First-principles data

At the PBEsol on HSE06 geometries level, the F-Sc pair (F_O–Sc_Hf) in HZO in No. 7 (polar orthorhombic phase, Hf and Zr in alternate (001) planes, charge +1, spin 1/2, on the O site with 2 Hf and 1 Zr at a mean 2.11 Å, about C1 symmetry, nucleus: O with 2 Zr at 2.06 to 2.15 Å and 1 Hf at 2.13 Å, 2.68 Å from the atom with the most spin) (remark: a lower, rearranged state exists) shows an isotropic ¹⁷O hyperfine coupling a of -3.73 MHz, an axial ¹⁷O hyperfine coupling b (A∥ = a + 2b) of -10.8 MHz, a quadrupole coupling eQVzz/h of ¹⁷O of 0.83 MHz and a net spin on the atom (in its Voronoi cell) of 0.068 electrons.

At the r2SCAN on HSE06 geometries level, Sc on Zr's site next to Ti on Zr's site in monoclinic ZrO2 in P21/c (charge 0, spin 1/2, about C1 symmetry, nucleus: O with 3 Zr at 2.06 to 2.23 Å, 2.59 Å from the atom with the most spin) (remark: a lower, rearranged state exists; in a test radical the isotropic part was over 25% off the all-electron value) shows an isotropic ¹⁷O hyperfine coupling a of -22.6 MHz and an axial ¹⁷O hyperfine coupling b (A∥ = a + 2b) of -18.8 MHz.

At the r2SCAN on HSE06 geometries level, the Ga-Mg pair (Ga_Al–Mg_Al) in corundum (aluminum oxide) (charge 0, spin 1/2, about C1 symmetry, nucleus: O with 3 Al at 1.86 to 1.95 Å and 1 Ga at 2.08 Å, 2.54 Å from the atom with the most spin) (remark: in a test radical the isotropic part was over 25% off the all-electron value) shows an isotropic ¹⁷O hyperfine coupling a of -8.61 MHz and an axial ¹⁷O hyperfine coupling b (A∥ = a + 2b) of -9.88 MHz.

At the PBEsol on HSE06 geometries level, substitutional Cu on the Ge site (Cu_Ge) in rutile germania in No. 136 (charge +1, spin 2, about C2v symmetry, nucleus: O with 2 Ge at 1.83 to 1.87 Å and 1 Cu at 1.90 Å, 1.9 Å from the atom with the most spin, mean of 2 alike) (remark: not a gapped ground state in this method) shows an isotropic ¹⁷O hyperfine coupling a of -14.1 MHz, an axial ¹⁷O hyperfine coupling b (A∥ = a + 2b) of -5.03 MHz, a quadrupole coupling eQVzz/h of ¹⁷O of 7.42 MHz and a net spin on the atom (in its Voronoi cell) of 0.170 electrons.

At the r2SCAN on HSE06 geometries level, the Si-Si pair (Si_Hf–Si_Hf) in m-hafnia (charge +1, spin 1/2, about C1 symmetry, nucleus: O with 3 Hf at 2.07 to 2.17 Å and 1 O at 2.13 Å, 2.13 Å from the atom with the most spin) (remark: in a test radical the isotropic part was over 25% off the all-electron value) shows an isotropic ¹⁷O hyperfine coupling a of -92.5 MHz and an axial ¹⁷O hyperfine coupling b (A∥ = a + 2b) of -71.6 MHz.

According to DD-PBE0 on HSE06 geometries, the S-O pair (S_O–Oᵢ) in alpha-quartz silicon dioxide (charge +1, spin 1/2, about C1 symmetry, nucleus: O with 1 S at 1.57 Å and 1 Si at 1.69 Å, 1.57 Å from the atom with the most spin) has an isotropic ¹⁷O hyperfine coupling a of -30.3 MHz, an axial ¹⁷O hyperfine coupling b (A∥ = a + 2b) of -38.0 MHz, a quadrupole coupling eQVzz/h of ¹⁷O of -8.62 MHz and a net spin on the atom (in its Voronoi cell) of 0.200 electrons.